DFT results

At the DFT (r2SCAN) level, NaGa$_2$Mo$_6$N$_9$ in #174 shows a magnetic moment of 0.00 Bohr magnetons per atom.

According to DFT (r2SCAN), RhPtAs$_4$ in #14 has a magnetic moment of 0.00 Bohr magnetons per atom.

According to r2SCAN+rVV10, Pb$_3$VO$_4$(PO$_4$) in #160 has a magnetic moment of 0.00 Bohr magnetons per atom.

According to r2SCAN0, Ba7Ca8PbO16 in Pm has a magnetic moment of 0.00 Bohr magnetons per atom.

According to hybrid DFT (HSE06), Ga$_2$ZrSe$_2$S$_2$ in #156 has a magnetic moment of 0.00 Bohr magnetons per atom.

According to r2SCAN+rVV10, GdMnSc$_{30}$Te$_{16}$S$_{32}$ in #25 (remark: the magnetic order is undecided) has a magnetic moment of 0.14 Bohr magnetons per atom.

At the DFT (r2SCAN) level, Li$_4$Be$_4$Sb$_3$As in #121 shows a magnetic moment of 0.00 Bohr magnetons per atom.

According to DFT (r2SCAN), La$_8$Sn$_3$BiON$_2$F in #4 has a magnetic moment of 0.00 Bohr magnetons per atom.